Q: What does HISS give for V_O in low-density a-InGaZnO₄ (4.75 g/cm³) (average over sites, Fermi energy at the conduction band bottom, with respect to ½O₂) (remark: a learned potential made the glass; not checked against measurements)?
A: The formation energy (charge +2) is 5.15 eV and the formation energy (charge 0) is 3.66 eV.

Q: What does DD-PBE0 on HSE06 geometries give for Cu on Zr's site in monoclinic ZrO2 (P21/c) (charge 0, spin 1/2, about C1 symmetry, nucleus: O with 3 Zr at 2.07 to 2.18 Å, 2.67 Å from the atom with the most spin)?
A: The isotropic ¹⁷O hyperfine coupling a is -5.39 MHz, the axial ¹⁷O hyperfine coupling b (A∥ = a + 2b) is -5.34 MHz, the quadrupole coupling eQVzz/h of ¹⁷O is 1.03 MHz and the net spin on the atom (in its Voronoi cell) is 0.029 electrons.

Q: What does r²SCAN+rVV10 give for the band of the C-H stretch of CH2 bonded to C and N (the lower in wavenumber of 2 such; one mode per cell) at the reacting site after the step Si-H* + Hf(NEtMe)4 → Si-NEtMe* + HfH(NEtMe)3 on Si(100)-(2×1)-H phase with all dimers doubly occupied as H–Si–Si–H (lateral cell size 1.2 nm²) (remark: the product may have lower forms)?
A: The harmonic wavenumber is 2912 cm-1, the anharmonic wavenumber (Morse estimate) is 2772 cm-1 and the harmonic wavenumber with D in place of H is 2123 cm-1.

Q: What does DFT-PBEsol give for rock-salt MgO with 2 Be for Mg in 16 formula units (one quasi-random cell, stress-free, space group Cm, pseudocubic axes a ≤ b ≤ c) (remark: the same calculation in PBEsol on the r2SCAN+rVV10 structure missed its lab check)?
A: The optical permittivity along a is 3.20, the optical permittivity along b is 3.20 and the optical permittivity along c is 3.22.

Q: What does RPBE//rev-vdW-DF2 give for adsorbed AlCl₃ on Ir(111) (remark: the same calculation in rev-vdW-DF2 missed its lab check on binding energies)?
A: The harmonic free energy of adsorption at 10 Pa (200 °C) is 0.45 eV, the harmonic free energy of adsorption at 10 Pa (300 °C) is 0.70 eV and the harmonic free energy of adsorption at 10 Pa (400 °C) is 0.95 eV.

Task: estimate the transition-state theory on rev-vdW-DF2//r²SCAN+rVV10 result for the reaction Mo(CO)6 → Mo(CO)5* + CO* at a full inhibitor layer of 2,2,6,6-tetramethyl-3,5-heptanedione (enol) (bound by Hthd → C11H19O2* + ½ H2; 1.3 per nm²) on clean W(110) (cell footprint 1.48 nm², gas pressure set to 10 Pa) (remark: not checked against measurements; from a constrained structure, not a true saddle; its electronic state is in doubt; the rate leaves out the wait in a deeper state, so may be far too fast; the top may be a constrained point on the way into the layer; with estimated vibrations).
Answer: Arrhenius activation energy of the reaction from the adsorbed state (250 °C) 1.26 eV and log10 of the rate constant of the reaction from the adsorbed state in s⁻¹ (250 °C) -1.8

Q: What does r²SCAN on r²SCAN+rVV10 geometries give for a Si atom (bonded to N and 3 C) of intact adsorbed SiMe3(NEt2) on clean Mo(110) (adsorbate coverage of 0.89 per nm²)?
A: The Bader charge of Si (ground state) is 2.83 e.

Task: estimate the TASK result for η2-CuAl (C2/m) (remark: not checked against measurements).
Answer: product ρλ of resistivity and mean free path (constant mean free path, xx, along a) 15.1 ×10⁻¹⁶ Ω m², product ρλ of resistivity and mean free path (constant mean free path, yy, along b) 11.3 ×10⁻¹⁶ Ω m², product ρλ of resistivity and mean free path (constant mean free path, zz) 12.1 ×10⁻¹⁶ Ω m², product ρλ of resistivity and mean free path (constant mean free path, xz) 1.94 ×10⁻¹⁶ Ω m² and product ρλ of resistivity and mean free path (constant mean free path, averaged over directions) 12.5 ×10⁻¹⁶ Ω m²

Task: estimate the r²SCAN+rVV10//rev-vdW-DF2 result for the reaction SiH2SiH2* → 2 SiH2* on Si-terminated C49-TiSi2(021) (axes a < c < b) (remark: not checked against measurements).
Answer: reaction energy (each species adsorbed separately) 0.35 eV

Task: estimate the HSE06 on r²SCAN geometries result for an O atom (bonded to 2 In, 1 Ga and 1 Zn; 3.38 Å from the defect) at interstitial H (charge -1; as a hydroxyl; nearest metals Ga at 2.3 Å, Zn at 2.5 Å, In at 2.7 Å, In at 2.8 Å and Zn at 2.8 Å) in In-Ga-Zn oxide (amorphous, 2:1:1 metal atomic ratio) (remark: such values missed their lab check; a learned potential made the glass; it may ionize in a larger cell; metals trap two of the electrons, and in HSE06 such forms are almost never as stable as charge +1; includes a lasting rearrangement of the glass).
Answer: quadrupole coupling C_Q of ¹⁷O -3.54 MHz

Task: estimate the ωB97M-V/SMD//B3LYP-D4 with 12 explicit outer waters result for [Au(H₂O)₄]³⁺(aq) + C₆H₄N₃⁻(aq) ⇌ [Au(C₆H₅N₃)(OH)(H₂O)₂]²⁺(aq) + H₂O (ligand, in any protonation state: benzotriazole) (remark: this method missed its lab check; the method's mean absolute error on like measurements is 1.8 log units).
Answer: log10 of the binding constant at 25 °C 19.7 and standard Gibbs energy of reaction at 25 °C -112.7 kJ/mol

Q: What does transition-state theory with Eckart tunneling on ωB97M-V//ωB97X-D3(BJ) give for the metathesis reaction HfCl₄(g) + SiH₃N(CH₃)₂(g) → Hf(N(CH₃)₂)Cl₃(g) + SiH₃Cl(g) (remark: not checked against measurements)?
A: The log10 of the reaction probability per collision (100 °C, high-pressure limit) is -9.4, the log10 of the reaction probability per collision (200 °C, high-pressure limit) is -8.7, the log10 of the reaction probability per collision (300 °C, high-pressure limit) is -8.2 and the log10 of the reaction probability per collision (400 °C, high-pressure limit) is -7.8.